Crystal & Symmetry & Method & Formation enthalpy [eV/atom] & observed \\
\hline
P2Te2O9 & Cc, no. 9 & r2SCAN & -1.76 & formation enthalpy -2264.4 kJ/mol (298 K) \\